Ag2SnTeS2 (Cmc21)
functional: r2SCAN+rVV10
spontaneous polarization P_s: 50.7 μC/cm2
switching energy barrier ΔE (upper limit): 100 meV atom⁻¹
upper bound to the double-well depth of the polar distortion: 100 meV atom⁻¹
upper limit of the intrinsic coercive field: 23.7 MV/cm
energy difference ΔE (non-polar reference minus polar structure): 100 meV atom⁻¹

orthorhombic Zn2TiON2 (Cmc21)
functional: DFT (r2SCAN)
spontaneous polarization P_s: 112 μC/cm2
switching energy barrier ΔE (upper limit): 102 meV atom⁻¹
upper bound to the double-well depth of the polar distortion: 78.6 meV atom⁻¹
upper limit of the intrinsic coercive field: 48.3 MV/cm
energy difference ΔE (non-polar reference minus polar structure): 78.6 meV atom⁻¹

orthorhombic CdP2 (Pna21)
functional: DFT (r2SCAN)
spontaneous polarization P_s: 28.6 μC/cm2
switching energy barrier ΔE (upper limit): 174 meV atom⁻¹
upper bound to the double-well depth of the polar distortion: 174 meV atom⁻¹
upper limit of the intrinsic coercive field: 64.2 MV/cm
energy difference ΔE (non-polar reference minus polar structure): 174 meV atom⁻¹

rhombohedral Li4Ta3NbO12 (R3)
functional: DFT (r2SCAN)
spontaneous polarization P_s: 66.6 μC/cm2
switching energy barrier ΔE (upper limit): 17.5 meV atom⁻¹
upper bound to the double-well depth of the polar distortion: 17.5 meV atom⁻¹
upper limit of the intrinsic coercive field: 9.3 MV/cm
energy difference ΔE (non-polar reference minus polar structure): 17.5 meV atom⁻¹

Pb2ZrTiO6 (Cm)
functional: DFT (r2SCAN)
spontaneous polarization P_s: 85.4 μC/cm2
switching energy barrier ΔE (upper limit): 45.9 meV atom⁻¹
upper bound to the double-well depth of the polar distortion: 45.9 meV atom⁻¹
upper limit of the intrinsic coercive field: 10.7 MV/cm
energy difference ΔE (non-polar reference minus polar structure): 45.9 meV atom⁻¹
lab value: PbZr0.5Ti0.5O3 (alloy): spontaneous polarisation 35.7 μC/cm² (MOD film on platinum, annealed at 700 C)

ferroelectric CsH2PO4
functional: DFT (r2SCAN)
spontaneous polarization P_s: 6.0 μC/cm2
switching energy barrier ΔE (upper limit): 5.4 meV atom⁻¹
upper bound to the double-well depth of the polar distortion: 5.4 meV atom⁻¹
upper limit of the intrinsic coercive field: 14.7 MV/cm
energy difference ΔE (non-polar reference minus polar structure): 5.4 meV atom⁻¹

BaCaGa4O8 (Imm2)
functional: DFT (r2SCAN)
spontaneous polarization P_s: 87.1 μC/cm2
switching energy barrier ΔE (upper limit): 97.2 meV atom⁻¹
upper bound to the double-well depth of the polar distortion: 97.2 meV atom⁻¹
upper limit of the intrinsic coercive field: 34.6 MV/cm
energy difference ΔE (non-polar reference minus polar structure): 97.2 meV atom⁻¹

orthorhombic MgGaON (Pca21)
functional: DFT (r2SCAN)
spontaneous polarization P_s: 111 μC/cm2
switching energy barrier ΔE (upper limit): 111 meV atom⁻¹
upper bound to the double-well depth of the polar distortion: 111 meV atom⁻¹
upper limit of the intrinsic coercive field: 36.6 MV/cm
energy difference ΔE (non-polar reference minus polar structure): 111 meV atom⁻¹

Ba2BiO4 (P1)
functional: DFT (r2SCAN)
spontaneous polarization P_s: 1.9 μC/cm2
switching energy barrier ΔE (upper limit): 2.0 meV atom⁻¹
upper bound to the double-well depth of the polar distortion: -0.4 meV atom⁻¹
upper limit of the intrinsic coercive field: 33.9 MV/cm
energy difference ΔE (non-polar reference minus polar structure): -0.4 meV atom⁻¹

BiNbO4 (Cmc21)
functional: DFT (r2SCAN)
spontaneous polarization P_s: 47.0 μC/cm2
switching energy barrier ΔE (upper limit): 8.7 meV atom⁻¹
upper bound to the double-well depth of the polar distortion: 8.7 meV atom⁻¹
upper limit of the intrinsic coercive field: 3.2 MV/cm
energy difference ΔE (non-polar reference minus polar structure): 8.7 meV atom⁻¹

orthorhombic Li3GaGeO5 (Pna21)
functional: DFT (r2SCAN)
spontaneous polarization P_s: 84.5 μC/cm2
switching energy barrier ΔE (upper limit): 59.5 meV atom⁻¹
upper bound to the double-well depth of the polar distortion: 59.5 meV atom⁻¹
upper limit of the intrinsic coercive field: 27.9 MV/cm
energy difference ΔE (non-polar reference minus polar structure): 59.5 meV atom⁻¹

orthorhombic CaGa4S7 (Pmn21)
functional: DFT (r2SCAN)
spontaneous polarization P_s: 33.5 μC/cm2
switching energy barrier ΔE (upper limit): 102 meV atom⁻¹
upper bound to the double-well depth of the polar distortion: 102 meV atom⁻¹
upper limit of the intrinsic coercive field: 53.5 MV/cm
energy difference ΔE (non-polar reference minus polar structure): 102 meV atom⁻¹

orthorhombic Ca3Fe2N4 (Imm2)
functional: DFT (r2SCAN)
spontaneous polarization P_s: 10.3 μC/cm2
switching energy barrier ΔE (upper limit): 8.9 meV atom⁻¹
upper bound to the double-well depth of the polar distortion: 5.0 meV atom⁻¹
upper limit of the intrinsic coercive field: 33.3 MV/cm
energy difference ΔE (non-polar reference minus polar structure): 5.0 meV atom⁻¹

La2Ti2O7 (Cmc21)
functional: DFT (r2SCAN)
spontaneous polarization P_s: 39.7 μC/cm2
switching energy barrier ΔE (upper limit): 16.4 meV atom⁻¹
upper bound to the double-well depth of the polar distortion: 16.4 meV atom⁻¹
upper limit of the intrinsic coercive field: 8.0 MV/cm
energy difference ΔE (non-polar reference minus polar structure): 16.4 meV atom⁻¹
lab value: La2Ti2O7 (P21): spontaneous polarisation 5 μC/cm²

orthorhombic BaSrMgAsP (Cmc21)
functional: r2SCAN+rVV10
spontaneous polarization P_s: 14.4 μC/cm2
switching energy barrier ΔE (upper limit): 67.0 meV atom⁻¹
upper bound to the double-well depth of the polar distortion: 67.0 meV atom⁻¹
upper limit of the intrinsic coercive field: 42.5 MV/cm
energy difference ΔE (non-polar reference minus polar structure): 67.0 meV atom⁻¹

hexagonal LaF3 (P63cm)
functional: DFT (r2SCAN)
spontaneous polarization P_s: 0.6 μC/cm2
switching energy barrier ΔE (upper limit): 0.3 meV atom⁻¹
upper bound to the double-well depth of the polar distortion: -0.3 meV atom⁻¹
energy difference ΔE (non-polar reference minus polar structure): -0.3 meV atom⁻¹